Q: What does r2SCAN+rVV10 give for TaN2 in C2/m?
A: The heat of formation is -1.10 eV atom⁻¹.

Q: What does r2SCAN meta-GGA give for BaZn3O4 in Pmc21?
A: The heat of formation is -1.86 eV atom⁻¹.

Task: estimate the r2SCAN+U result for cubic Cs₁₆Ni₇MnF₄₈ in Fm3̄m.
Answer: heat of formation -2.49 eV atom⁻¹

Q: What does r2SCAN meta-GGA give for tetragonal Ti₂WN₂ in P4/nmm?
A: The heat of formation is -1.48 eV atom⁻¹.

Task: estimate the r2SCAN+U+rVV10 result for orthorhombic FeRhO₂(SO₄) in C222.
Answer: heat of formation -1.32 eV atom⁻¹

Q: What does r2SCAN meta-GGA give for tetragonal Ti₂GaSi in P4/mbm?
A: The heat of formation is -0.67 eV atom⁻¹.

Task: estimate the r2SCAN meta-GGA result for monoclinic V₂NiH₆ in Cm.
Answer: heat of formation -0.15 eV atom⁻¹

Q: What does r2SCAN+rVV10 give for orthorhombic Ag₂RhSiSe₅ in Pnma?
A: The heat of formation is -0.35 eV atom⁻¹.

Task: estimate the r2SCAN meta-GGA result for triclinic Ba₂MnAlN₃ in P1̄.
Answer: heat of formation -0.88 eV atom⁻¹

Q: What does r2SCAN meta-GGA give for tetragonal Fe₂AsN in P4/mmm?
A: The heat of formation is 0.04 eV atom⁻¹.

Task: estimate the r2SCAN+rVV10 result for rhombohedral Zn₂HfGeO₆ in R3.
Answer: heat of formation -2.35 eV atom⁻¹

Q: What does r2SCAN meta-GGA give for rhombohedral Y₂ScO₃N in R3m?
A: The heat of formation is -3.27 eV atom⁻¹.

Q: What does r2SCAN meta-GGA give for monoclinic Y₂MgO₄ in P2₁/m?
A: The heat of formation is -3.49 eV atom⁻¹.

Q: What does r2SCAN meta-GGA give for orthorhombic SrIn₂GeO₆ in Ibca?
A: The heat of formation is -2.12 eV atom⁻¹.

Task: estimate the r2SCAN+rVV10 result for TaNb2Te5 in C2/m (no spin).
Answer: heat of formation -0.49 eV atom⁻¹

Q: What does HSE06 hybrid DFT give for orthorhombic BeAl₂GeO₆ in Pna2₁ (non-spin-polarized)?
A: The heat of formation is -2.67 eV atom⁻¹.

Task: estimate the r2SCAN+U+rVV10 result for Cu2NbO4F in P21/c.
Answer: heat of formation -1.96 eV atom⁻¹

Q: What does r2SCAN+rVV10 give for monoclinic Hf₂Se₅ in P2₁/m?
A: The heat of formation is -1.33 eV atom⁻¹.

Task: estimate the r2SCAN meta-GGA result for LiHoCdP2 in P4/nmm.
Answer: heat of formation -0.93 eV atom⁻¹

Q: What does r2SCAN meta-GGA give for monoclinic Ga₂N in P2₁ (non-spin-polarized)?
A: The heat of formation is -0.41 eV atom⁻¹.

Q: What does r2SCAN+rVV10 give for orthorhombic VBi₃ in Pnma?
A: The heat of formation is 0.09 eV atom⁻¹.

Task: estimate the r2SCAN meta-GGA result for monoclinic Zn₃Be₂O₅ in P2₁.
Answer: heat of formation -2.13 eV atom⁻¹

Q: What does r2SCAN+rVV10 give for CuMgMnPtSe4 in P3m1?
A: The heat of formation is -0.74 eV atom⁻¹.

Q: What does r2SCAN+U give for TiNbF6 in P-1?
A: The heat of formation is -3.34 eV atom⁻¹.

Q: What does r2SCAN meta-GGA give for orthorhombic Sr₂NiGa₅Si in Cmcm?
A: The heat of formation is -0.48 eV atom⁻¹.

Task: estimate the r2SCAN meta-GGA result for monoclinic AlWO₄ in C2/m.
Answer: heat of formation -2.71 eV atom⁻¹

Task: estimate the DFT-LDA result for cubic CoGa₂ in Fm3̄m.
Answer: heat of formation -0.23 eV atom⁻¹

Q: What does r2SCAN meta-GGA give for B20 CrSi?
A: The heat of formation is -0.17 eV atom⁻¹.
Experiment gives CrSi (P213) a formation enthalpy of -53.3 kJ/mol (298 K, Knudsen effusion mass spectrometry).

Task: estimate the r2SCAN+U result for orthorhombic BeMnFeO₄ in Pnma.
Answer: heat of formation -2.17 eV atom⁻¹

Q: What does r2SCAN meta-GGA give for monoclinic Mo₃Ge₂ in C2/m?
A: The heat of formation is -0.07 eV atom⁻¹.

Q: What does r2SCAN meta-GGA give for orthorhombic YVCo₃ in Pmmn?
A: The heat of formation is -0.08 eV atom⁻¹.

Q: What does r2SCAN+U give for tetragonal CuHgO₂ in I4₁/a?
A: The heat of formation is -0.60 eV atom⁻¹.